According to SevenNet-l3i5 (machine-learned potential), hexagonal TaWMoP3 (tantalum tungsten molybdenum phosphide) in P-6m2 (P-6m2 order with 0% unlike pairs) has a total energy with respect to the P3m1-ordered phase of 4.130 meV atom⁻¹.
At the GGA-PBE level, trigonal YScInN3 (yttrium scandium indium nitride) in P-3m1 (P-3m1 order with 33% unlike pairs) (remark: doubtful: it includes the strain energy of another functional's geometry) shows a total energy with respect to the P3m1-ordered phase of 0.579 meV atom⁻¹.
At the DFT-LDA level, TaVN2 in P-6m2 (P-6m2 order with 33% unlike pairs) (remark: doubtful: it includes the strain energy of another functional's geometry) shows a total energy with respect to the P3m1-ordered phase of 14.15 meV atom⁻¹.
At the DFT-LDA level, trigonal NbSSe in P-3m1 (remark: doubtful: it includes the strain energy of another functional's geometry) shows a total energy with respect to the P3m1-ordered phase of 4.222 meV atom⁻¹.
At the HSE level, trigonal ordered Sc0.5In0.5N in P-3m1 (remark: doubtful: it includes the strain energy of another functional's geometry) shows a total energy with respect to the P3m1-ordered phase of -6.450 meV atom⁻¹.
According to vdW-DF-cx, trigonal MoSSe in P-3m1 (remark: doubtful: it includes the strain energy of another functional's geometry) has a total energy with respect to the P3m1-ordered phase of 2.289 meV atom⁻¹.
According to PBEsol+D3(BJ), trigonal ordered InSe0.75S0.25 in P-3m1 (P-3m1 order with 0% unlike pairs) (remark: doubtful: it includes the strain energy of another functional's geometry) has a total energy with respect to the P3m1-ordered phase of -0.668 meV atom⁻¹.
According to PBE+rVV10L, trigonal Sn3S2Se4 in P-3m1 (P-3m1 order with 33% unlike pairs) (remark: doubtful: it includes the strain energy of another functional's geometry) has a total energy with respect to the P3m1-ordered phase of 0.309 meV atom⁻¹.
At the HSE level, orthorhombic ordered Sc0.5Al0.5N in Pmc2_1 (Pm order with 67% unlike pairs) (remark: doubtful: it includes the strain energy of another functional's geometry) shows a total energy with respect to the P3m1-ordered phase of -55.51 meV atom⁻¹.
According to DFT-LDA, hexagonal ordered WS1.5Se0.5 in P-6m2 (P-6m2 order with 15% unlike pairs) (remark: doubtful: it includes the strain energy of another functional's geometry) has a total energy with respect to the P3m1-ordered phase of 2.196 meV atom⁻¹.
At the GGA-PBE level, trigonal HfTiVN3 (hafnium titanium vanadium nitride) in P-3m1 (P-3m1 order with 0% unlike pairs) (remark: doubtful: it includes the strain energy of another functional's geometry) shows a total energy with respect to the P3m1-ordered phase of 5.995 meV atom⁻¹.
According to TPSS, Ta3WC2 in P-3m1 (P-3m1 order with 25% unlike pairs) (remark: doubtful: it includes the strain energy of another functional's geometry) has a total energy with respect to the P3m1-ordered phase of -0.198 meV atom⁻¹.